Simulation summary

a N_3≡Ge configuration, Ge substituting for the dangling-bond Ga, near the interface of SiO2 on the polar Al0.25Ga0.75N faces (in the Al0.25Ga0.75N layer, 0.6 Å from its metal-polar (0001) boundary with SiO2 (interface 1)) was studied in HISS (remark: one site in one model; includes a wider rearrangement of the stack; a hybrid's energy for a metal is a doubtful reference; not checked against measurements), where its passivation reaction energy (negative if exothermic) exchanging atoms with Ge and α-Ga (Fermi level at mid-gap of Al0.25Ga0.75N) equals 1.26 eV.
the AlI3/CoAl(110) adsorption system (Al/Co-terminated, 14.3 Al/nm² preadsorbed) (0.91 nm² of surface per periodic cell) was studied in rev-vdW-DF2, where its shortest Al_ads–Al_surf distance equals 2.78 Å, its shortest I–Al bond length between adsorbate and surface equals 2.69 Å and its maximum Al-I bond length within the adsorbate equals 2.84 Å.
A Mg dopant on an Al site neighboring a Ti dopant on an Al site (Mg_Al–Ti_Al) in aluminum nitride (charge +1, spin 1/2, about Cs symmetry, nucleus: N with 3 Al at 1.91 Å and 1 Mg at 2.21 Å, with the most spin) was studied in r2SCAN on HSE06 geometries, where its ¹⁴N nuclear quadrupole coupling constant equals 4.21 MHz and its spin-up minus spin-down electron count in the atom's Voronoi cell equals 0.538 electrons.
Within LDA, rocksalt-structured GaN with 8.33% of its cation sites taken by Zn and 8.33% by Ge (zero stress, one Ga40Zn4Ge4N48 special quasirandom structure (SQS)) (remark: the same calculation in r2SCAN+rVV10 missed its lab check) is found to have a total energy relative to the wurtzite structure of 820.2 meV per formula unit.
Within r2SCAN+rVV10 on rev-vdW-DF2 geometries, an ordered monolayer of the thiol C11H24OS (R-SH → RS* + ½ H2, R = 11-hydroxyundecyl) on bare RuAl(110) (3.19 molecules per nm², 2 per cell) (remark: this kind of calculation missed its lab check; r2SCAN+rVV10's magnetism here may be an artefact; such changes were mostly too negative) is found to have a work function change upon coating of -1.16 eV.
An In atom (bonded to 6 O; 2.58 Å from the defect) at interstitial H (charge +1; as a hydroxyl; nearest metals Zn at 2.3 Å, Zn at 2.5 Å, Zn at 2.5 Å, Zn at 2.5 Å and In at 2.6 Å) in a-InZnO (In:Zn = 1:3) was studied in r²SCAN (remark: not checked against measurements; a learned potential made the glass; without the cell's charged background, about 0.2 eV higher per unit of positive charge; with the core hole its sign may differ), where its In 1s XPS binding energy shift (initial-state approximation) referenced to the mean of all In sites in the defect-free film equals 0.00 eV and its initial-state contribution to the In 1s binding energy shift, referenced to the same atom with no defect present equals 0.38 eV.
Within r2SCAN+rVV10, the band of the C-C stretch of CH bonded to two C and Hf (the lower in wavenumber of 2 such; 2 modes per cell) at the reacting site before the step O-Hf(C5H5)2Cl* + H2O → O-Hf(C5H5)2(OH)* + HCl (earlier: HfCp2Cl2 binds at O-H and loses Cl as HCl) on α-cristobalite SiO2(101) slab bearing 4.9 single silanols (≡Si-OH) per square nanometer of surface (cell covering 1.6 square nanometres) (remark: not checked against measurements) is found to have an IR intensity per cell with the field normal to the surface of 2.0 km/mol.
Al(CH3)3 on CH3-precovered Rh(111) (7.0 CH3/nm²) (1.01 nm² of surface per periodic cell) was studied in rev-vdW-DF2 (remark: a rough estimate, and no saddle; the path's top lies elsewhere), where its penetration barrier through the adlayer, relative to the gas-phase molecule equals 0.42 eV.